Q: What does PBEsol on HSE06 geometries give for technetium on the indium site in cubic In2O3 (charge +2, spin 1, on the In site with 6 O at a mean 2.19 Å, about C2 symmetry, nucleus: In with 6 O at 2.15 to 2.34 Å, 3.4 Å from the atom with the most spin, mean of 2 alike)?
A: The ¹¹⁵In nuclear quadrupole coupling constant is 191 MHz and the Voronoi spin population of the atom is 0.013 electrons.

Task: estimate the HSE06 result for the tungsten–fluorine complex (W_In–F_i) in InGaZnO4 [P2/m, #10] (Ga and Zn ordered in rows, charge +1, spin 1/2, on the In site with 6 O at a mean 2.19 Å, about Cs symmetry, nucleus: In with 6 O at 2.14 to 2.24 Å, 3.31 Å from the atom with the most spin, mean of 2 alike) (remark: sensitive to the k-mesh).
Answer: ¹¹⁵In nuclear quadrupole coupling constant 193 MHz, η 0.45, Voronoi spin population of the atom 0.020 electrons, s contribution to the site's PAW-sphere spin magnetisation 0.018 electrons, PAW-sphere p spin population of the atom 0.006 electrons and atomic d spin population ρd (PAW sphere) 0.001 electrons